Computed values

Sb2Po2S (R-3m) | r²SCAN+rVV10 | electronic density of states N(E<sub>F</sub>) with SO coupling: 0.003 per eV per atom
Y11Ir5O28 (P1) | r2SCAN | electronic density of states N(E<sub>F</sub>) with SO coupling: 0.12 per eV per atom
PbPoSeSn (R3m) | r²SCAN+rVV10 | electronic density of states N(E<sub>F</sub>) with SO coupling: 0.012 per eV per atom
BiHf<sub>2</sub> (I4/mmm) | r2SCAN | electronic density of states N(E<sub>F</sub>) with SO coupling: 0.64 per eV per atom
BaInIrO<sub>6</sub> (P312) | r2SCAN | electronic density of states N(E<sub>F</sub>) with SO coupling: 0.33 per eV per atom
CoRhTaO6 (P42nm) | r²SCAN+U | electronic density of states N(E<sub>F</sub>) with SO coupling: 0.06 per eV per atom
Bi<sub>4</sub>S<sub>2</sub>Se (R-3m) | r²SCAN+rVV10 | electronic density of states N(E<sub>F</sub>) with SO coupling: 0.10 per eV per atom
BiHgNa (F-43m) | r²SCAN+rVV10 | electronic density of states N(E<sub>F</sub>) with SO coupling: 0.11 per eV per atom
Br<sub>5</sub>ClIrRb<sub>2</sub> (I4mm) | r²SCAN+rVV10 | electronic density of states N(E<sub>F</sub>) with SO coupling: 0.07 per eV per atom
Au<sub>4</sub>Ba<sub>8</sub>Zn (C2/m) | r2SCAN | electronic density of states N(E<sub>F</sub>) with SO coupling: 0.77 per eV per atom
Ba<sub>2</sub>GaIr (R3m) | r²SCAN+rVV10 | electronic density of states N(E<sub>F</sub>) with SO coupling: 0.89 per eV per atom
CsTl2Bi (Pmmn) | r²SCAN+rVV10 | electronic density of states N(E<sub>F</sub>) with SO coupling: 0.07 per eV per atom
Ba6PtS (R-3) | r2SCAN | electronic density of states N(E<sub>F</sub>) with SO coupling: 0.40 per eV per atom
laitakarite (Bi<sub>4</sub>Se<sub>3</sub>) | r²SCAN+rVV10 | electronic density of states N(E<sub>F</sub>) with SO coupling: 0.07 per eV per atom
Ca<sub>2</sub>La<sub>3</sub>Sn<sub>3</sub> (P6<sub>3</sub>/mcm) | r2SCAN | electronic density of states N(E<sub>F</sub>) with SO coupling: 0.11 per eV per atom